{"compound": "GaAl3Sb4", "space_group": "P-43m", "system": "electrons", "method": "HSE06 with spin–orbit coupling", "Seebeck coefficient at 600 K (doping 1e+18 per cm³) [μV/K]": -342, "Seebeck coefficient at 600 K (doping 1e+19 per cm³) [μV/K]": -168, "Seebeck coefficient at 600 K (doping 1e+20 per cm³) [μV/K]": -84}
{"compound": "BaSr2CaSb2O", "space_group": "I4mm, tetragonal", "system": "p-type carriers", "method": "r2SCAN with spin–orbit coupling", "remark": "The undoped crystal's own electrons and holes change the coefficient by 10 μV/K or more up to 10¹⁸ per cm³ at 900 K, and the second set's often at heavier doping and lower temperature too. Those values hang on the gap, and on giving electrons and holes the same relaxation time. r2SCAN usually makes a gap too narrow. HSE06 gives these bands a gap of 1.27 eV", "Seebeck coefficient at 600 K (doping 1e+18 per cm³) [μV/K]": 518, "Seebeck coefficient at 600 K (doping 1e+19 per cm³) [μV/K]": 321, "Seebeck coefficient at 600 K (doping 1e+20 per cm³) [μV/K]": 142, "Seebeck coefficient at 600 K (doping 1e+21 per cm³) [μV/K]": 49}
{"compound": "LaMgCuP2", "space_group": "P3m1, trigonal", "system": "p-type carriers", "method": "HSE06 with spin–orbit coupling", "Seebeck coefficient at 600 K (doping 1e+18 per cm³) [μV/K]": 575, "Seebeck coefficient at 600 K (doping 1e+19 per cm³) [μV/K]": 379, "Seebeck coefficient at 600 K (doping 1e+20 per cm³) [μV/K]": 197, "Seebeck coefficient at 600 K (doping 1e+21 per cm³) [μV/K]": 83}
{"compound": "KScF4", "space_group": "C2/m, monoclinic", "system": "p-type carriers", "method": "r2SCAN with spin–orbit coupling", "remark": "The holes are so heavy that they may hop rather than move in bands, which the calculation assumes", "Seebeck coefficient at 600 K (doping 1e+18 per cm³) [μV/K]": 863, "Seebeck coefficient at 600 K (doping 1e+19 per cm³) [μV/K]": 665, "Seebeck coefficient at 600 K (doping 1e+20 per cm³) [μV/K]": 466, "Seebeck coefficient at 600 K (doping 1e+21 per cm³) [μV/K]": 267}
{"compound": "carlfriesite (CaTe3O8)", "system": "electrons as charge carriers", "method": "HSE06 with spin–orbit coupling", "Seebeck coefficient at 600 K (doping 1e+18 per cm³) [μV/K]": -595, "Seebeck coefficient at 600 K (doping 1e+19 per cm³) [μV/K]": -402, "Seebeck coefficient at 600 K (doping 1e+20 per cm³) [μV/K]": -236, "Seebeck coefficient at 600 K (doping 1e+21 per cm³) [μV/K]": -106}
{"compound": "α-Mg3N2", "system": "p-type carriers", "method": "r2SCAN with spin–orbit coupling", "Seebeck coefficient at 600 K (doping 1e+18 per cm³) [μV/K]": 847, "Seebeck coefficient at 600 K (doping 1e+19 per cm³) [μV/K]": 649, "Seebeck coefficient at 600 K (doping 1e+20 per cm³) [μV/K]": 451, "Seebeck coefficient at 600 K (doping 1e+21 per cm³) [μV/K]": 253}
{"compound": "YGaTe3", "space_group": "Ama2, orthorhombic", "system": "p-type carriers", "method": "r2SCAN with spin–orbit coupling", "remark": "The undoped crystal's own electrons and holes change the coefficient by 10 μV/K or more up to 10¹⁸ per cm³ at 600 K and up to 10¹⁹ at 900 K, and the second set's often at heavier doping and lower temperature too. Those values hang on the gap, and on giving electrons and holes the same relaxation time. r2SCAN usually makes a gap too narrow. HSE06 gives these bands a gap of 0.84 eV", "Seebeck coefficient at 600 K (doping 1e+18 per cm³) [μV/K]": 452, "Seebeck coefficient at 600 K (doping 1e+19 per cm³) [μV/K]": 303, "Seebeck coefficient at 600 K (doping 1e+20 per cm³) [μV/K]": 128, "Seebeck coefficient at 600 K (doping 1e+21 per cm³) [μV/K]": 50}
{"compound": "Cu6SnWS8", "space_group": "F-43m, cubic", "system": "electrons as charge carriers", "method": "r2SCAN with spin–orbit coupling", "remark": "The undoped crystal's own electrons and holes change the coefficient by 10 μV/K or more up to 10¹⁸ per cm³ at 900 K, and the second set's often at heavier doping and lower temperature too. Those values hang on the gap, and on giving electrons and holes the same relaxation time. r2SCAN usually makes a gap too narrow. HSE06 gives these bands a gap of 1.60 eV", "Seebeck coefficient at 600 K (doping 1e+18 per cm³) [μV/K]": -407, "Seebeck coefficient at 600 K (doping 1e+19 per cm³) [μV/K]": -222, "Seebeck coefficient at 600 K (doping 1e+20 per cm³) [μV/K]": -101, "Seebeck coefficient at 600 K (doping 1e+21 per cm³) [μV/K]": -65}
{"compound": "Ca2CrN3", "space_group": "P-1", "system": "holes", "method": "r2SCAN with spin–orbit coupling", "remark": "The undoped crystal's own electrons and holes change the coefficient by 10 μV/K or more up to 10¹⁹ per cm³ at 900 K, and the second set's often at heavier doping and lower temperature too. Those values, of which some even have their sign reversed, hang on the gap, and on giving electrons and holes the same relaxation time. r2SCAN usually makes a gap too narrow. HSE06 gives these bands a gap of 2.04 eV", "Seebeck coefficient at 600 K (doping 1e+18 per cm³) [μV/K]": 761, "Seebeck coefficient at 600 K (doping 1e+19 per cm³) [μV/K]": 568, "Seebeck coefficient at 600 K (doping 1e+20 per cm³) [μV/K]": 370, "Seebeck coefficient at 600 K (doping 1e+21 per cm³) [μV/K]": 174}
{"compound": "TeO2", "space_group": "Pmc21, orthorhombic", "system": "p-type carriers", "method": "r2SCAN with spin–orbit coupling", "Seebeck coefficient at 600 K (doping 1e+18 per cm³) [μV/K]": 689, "Seebeck coefficient at 600 K (doping 1e+19 per cm³) [μV/K]": 491, "Seebeck coefficient at 600 K (doping 1e+20 per cm³) [μV/K]": 295, "Seebeck coefficient at 600 K (doping 1e+21 per cm³) [μV/K]": 121}
{"compound": "Ba2LaTaO6", "space_group": "R-3", "system": "holes", "method": "r2SCAN with spin–orbit coupling", "Seebeck coefficient at 600 K (doping 1e+18 per cm³) [μV/K]": 851, "Seebeck coefficient at 600 K (doping 1e+19 per cm³) [μV/K]": 653, "Seebeck coefficient at 600 K (doping 1e+20 per cm³) [μV/K]": 454, "Seebeck coefficient at 600 K (doping 1e+21 per cm³) [μV/K]": 258}
{"compound": "Rb2Sn2O3", "space_group": "R-3m", "system": "electrons", "method": "r2SCAN with spin–orbit coupling", "Seebeck coefficient at 600 K (doping 1e+18 per cm³) [μV/K]": -492, "Seebeck coefficient at 600 K (doping 1e+19 per cm³) [μV/K]": -301, "Seebeck coefficient at 600 K (doping 1e+20 per cm³) [μV/K]": -151, "Seebeck coefficient at 600 K (doping 1e+21 per cm³) [μV/K]": -56}
{"compound": "Sr2CaP4", "space_group": "Fdd2, orthorhombic", "system": "electrons as charge carriers", "method": "HSE06 with spin–orbit coupling", "Seebeck coefficient at 600 K (doping 1e+18 per cm³) [μV/K]": -623, "Seebeck coefficient at 600 K (doping 1e+19 per cm³) [μV/K]": -425, "Seebeck coefficient at 600 K (doping 1e+20 per cm³) [μV/K]": -237, "Seebeck coefficient at 600 K (doping 1e+21 per cm³) [μV/K]": -89}
{"compound": "Mg2SnF6", "space_group": "P-31m", "system": "holes", "method": "r2SCAN with spin–orbit coupling", "Seebeck coefficient at 600 K (doping 1e+18 per cm³) [μV/K]": 708, "Seebeck coefficient at 600 K (doping 1e+19 per cm³) [μV/K]": 510, "Seebeck coefficient at 600 K (doping 1e+20 per cm³) [μV/K]": 316, "Seebeck coefficient at 600 K (doping 1e+21 per cm³) [μV/K]": 149}
{"compound": "LiScS2", "space_group": "R-3m, rhombohedral", "system": "p-type carriers", "method": "r2SCAN with spin–orbit coupling", "Seebeck coefficient at 600 K (doping 1e+18 per cm³) [μV/K]": 695, "Seebeck coefficient at 600 K (doping 1e+19 per cm³) [μV/K]": 498, "Seebeck coefficient at 600 K (doping 1e+20 per cm³) [μV/K]": 304, "Seebeck coefficient at 600 K (doping 1e+21 per cm³) [μV/K]": 127}
{"compound": "Hf3SiO8", "space_group": "I-42m", "system": "holes", "method": "HSE06 with spin–orbit coupling", "Seebeck coefficient at 600 K (doping 1e+18 per cm³) [μV/K]": 816, "Seebeck coefficient at 600 K (doping 1e+19 per cm³) [μV/K]": 618, "Seebeck coefficient at 600 K (doping 1e+20 per cm³) [μV/K]": 421, "Seebeck coefficient at 600 K (doping 1e+21 per cm³) [μV/K]": 230}
{"compound": "AgInF4", "space_group": "P21/c", "system": "electrons", "method": "HSE06 with spin–orbit coupling", "Seebeck coefficient at 600 K (doping 1e+18 per cm³) [μV/K]": -488, "Seebeck coefficient at 600 K (doping 1e+19 per cm³) [μV/K]": -292, "Seebeck coefficient at 600 K (doping 1e+20 per cm³) [μV/K]": -119}
{"compound": "Zr3TiO8", "space_group": "I-42m", "system": "electrons", "method": "HSE06 with spin–orbit coupling", "Seebeck coefficient at 600 K (doping 1e+18 per cm³) [μV/K]": -788, "Seebeck coefficient at 600 K (doping 1e+19 per cm³) [μV/K]": -589, "Seebeck coefficient at 600 K (doping 1e+20 per cm³) [μV/K]": -391, "Seebeck coefficient at 600 K (doping 1e+21 per cm³) [μV/K]": -196}
{"compound": "Ca2AlNbO6", "space_group": "P21/c, monoclinic", "system": "electrons as charge carriers", "method": "r2SCAN with spin–orbit coupling", "Seebeck coefficient at 600 K (doping 1e+18 per cm³) [μV/K]": -763, "Seebeck coefficient at 600 K (doping 1e+19 per cm³) [μV/K]": -565, "Seebeck coefficient at 600 K (doping 1e+20 per cm³) [μV/K]": -370, "Seebeck coefficient at 600 K (doping 1e+21 per cm³) [μV/K]": -193}
{"compound": "Sn3Se2S2", "space_group": "C2/m", "system": "holes", "method": "r2SCAN with spin–orbit coupling", "remark": "The undoped crystal's own electrons and holes change the coefficient by 10 μV/K or more up to 10¹⁸ per cm³ at 600 K and up to 10¹⁹ at 900 K, and the second set's often at heavier doping and lower temperature too. Those values, of which some even have their sign reversed, hang on the gap, and on giving electrons and holes the same relaxation time. r2SCAN usually makes a gap too narrow. HSE06 gives these bands a gap of 0.94 eV", "Seebeck coefficient at 600 K (doping 1e+18 per cm³) [μV/K]": 505, "Seebeck coefficient at 600 K (doping 1e+19 per cm³) [μV/K]": 418, "Seebeck coefficient at 600 K (doping 1e+20 per cm³) [μV/K]": 224, "Seebeck coefficient at 600 K (doping 1e+21 per cm³) [μV/K]": 70}
{"compound": "SrAuScTe3", "space_group": "P21/m, monoclinic", "system": "electrons as charge carriers", "method": "HSE06 with spin–orbit coupling", "Seebeck coefficient at 600 K (doping 1e+18 per cm³) [μV/K]": -485, "Seebeck coefficient at 600 K (doping 1e+19 per cm³) [μV/K]": -303, "Seebeck coefficient at 600 K (doping 1e+20 per cm³) [μV/K]": -130}
{"compound": "In4GeSb2Te", "space_group": "I-42m, tetragonal", "system": "p-type carriers", "method": "HSE06 with spin–orbit coupling", "Seebeck coefficient at 600 K (doping 1e+18 per cm³) [μV/K]": 130, "Seebeck coefficient at 600 K (doping 1e+19 per cm³) [μV/K]": 305, "Seebeck coefficient at 600 K (doping 1e+20 per cm³) [μV/K]": 146, "Seebeck coefficient at 600 K (doping 1e+21 per cm³) [μV/K]": 56}
{"compound": "MgTiTeO6", "space_group": "P-31c, trigonal", "system": "electrons as charge carriers", "method": "HSE06 with spin–orbit coupling", "Seebeck coefficient at 600 K (doping 1e+18 per cm³) [μV/K]": -635, "Seebeck coefficient at 600 K (doping 1e+19 per cm³) [μV/K]": -438, "Seebeck coefficient at 600 K (doping 1e+20 per cm³) [μV/K]": -248, "Seebeck coefficient at 600 K (doping 1e+21 per cm³) [μV/K]": -106}
{"compound": "Cu2CdSnTe2S2", "space_group": "Fmm2", "system": "electrons", "method": "HSE06 with spin–orbit coupling", "Seebeck coefficient at 600 K (doping 1e+18 per cm³) [μV/K]": -396, "Seebeck coefficient at 600 K (doping 1e+19 per cm³) [μV/K]": -223, "Seebeck coefficient at 600 K (doping 1e+20 per cm³) [μV/K]": -93}